First-principles data

InGa₂AlSe₆ (110) surface [C2/c], thickness t = 8.4 Å | HSE12 | calculated band-gap energy 2.47 eV
MgB (11-20) surface [R-3m], thickness t = 9.4 Å | DFT (LDA) | electron work function 4.14 eV
SrPdBi₂O₆ [R3], point defect Ba_Sr, substitution level 1/4 | RS-DDH (remark: doubtful: the cells may differ in a second way, such as a distortion that only some of them made, so their differences needn't come from the stated change) | calculated widest band gap in the vicinity of the Fermi level 2.177 eV | calculated occupied-unoccupied gap 2.177 eV
MgPt₆Bi [P4/mmm], neutral point defect V_Bi, calculated in a cell of 32 atoms | DFT-PBEsol | N(E) within ~0.4 eV of EF 0.686 states/eV per atom
Cs₂K₂HgAs₂ [R-3m], neutral point defect V_As, calculated in a cell of 28 atoms | DFT-PBEsol | calculated widest band gap in the vicinity of the Fermi level 0.918 eV | calculated occupied-unoccupied gap 0.000 eV
Nb₂Co₂In [P4/mbm] | PET-OMat-S (machine-learned potential) | formation energy per atom -0.12 eV per atom
InFeTa2O8 [Cm] | DFT-r2SCAN | highest spin magnetic moment among all atomic sites 4.141 Bohr magnetons | median photon energy hν for optical transitions 7.219 eV | E_mix (ref. InTaO₄ and FeTaO₄, both C2/m) 16.33 meV atom⁻¹
NiCuAl₂ [Fm-3m] | DFT-HSE06 | N(E) within ~0.2 eV of EF 0.178 states/eV per atom | mean carrier speed at the Fermi energy 13.07 10⁵ m/s
LaZn5Ga2 [Immm] | MACE-MPA-0 (machine-learned potential) | formation energy per atom -0.30 eV per atom
Sb₂Se₂Te [R-3m], point defect Hf_Sb, substitution level 1/14 | r²SCAN+D3(BJ) | calculated widest band gap in the vicinity of the Fermi level 0.889 eV | calculated occupied-unoccupied gap 0.000 eV
TaNi₅ [C2/m] | EAM (force field) | softest optical mode frequency at q = 0 (negative if unstable) 138.8 cm^-1
HfCrAl₄ [Pmma] | DFT-PBEsol | N(E) within ~0.4 eV of EF 0.569 states/eV per atom | DOS spin polarization near EF -7.87 % | highest spin magnetic moment among all atomic sites 0.986 Bohr magnetons
SrZn₂P₂ (101) surface [I4/mmm], thickness t = 11.2 Å | DFT-HSE06 | conduction band minimum below the vacuum level 3.44 eV
Heusler TiNi₂Sn, point defect Ta_Ti, substitution level 1/8 | DFT-r2SCAN | substitution energy 0.90 eV
PdIn₂ [I4/mcm] | DFT-r2SCAN | cell volume per atom 20.5 Å³/atom
Ni3Zn4 [P63/m], In substituting for Zn (next to 9 Ni and 3 Zn), 1 in 16 | PET-OMat-S (machine-learned potential) | substitution energy 0.41 eV
NdTeCl, (001) film, about 8 Å thick | DFT (LDA) | magnetization M 1.02 μB per atom
LuPtAl [Pnma] | TM | N(E) within ~0.4 eV of EF 0.458 states/eV per atom
SrBiCuS2Se [Cmcm] | AM05 (remark: doubtful: it includes the strain energy of another functional's geometry) | formation energy per atom -0.85 eV per atom
In₃GaTe₄ [Pmmm], neutral point defect V_Te (site 3 of 3), calculated in a cell of 32 atoms | DFT (LDA) | N(E) within ~0.4 eV of EF 0.396 states/eV per atom
MgLa₂Rh₃Ge₄ [P-4m2], point defect K_La, substitution level 1/8 | HSE03 | N(E) within ~0.4 eV of EF 0.516 states/eV per atom
B20 CoSi, point defect Cu_Si, substitution level 1/16 | r²SCAN+rVV10 (remark: doubtful: the moment doesn't fit the electron count, so bands are partly filled on this k-mesh) | net spin magnetisation per cell 3.842 Bohr magnetons | highest spin magnetic moment among all atomic sites 0.561 Bohr magnetons
Pt₇Cu [Fm-3m], point defect Ga_Cu, substitution level 1/4 | MACE-MPA-0 (machine-learned potential) | substitution energy -1.19 eV
HBiSe₂O₆ [Cmc2₁], isolated sheet, 3-layer slab | rVV10 (remark: doubtful) | ionisation energy 4.94 eV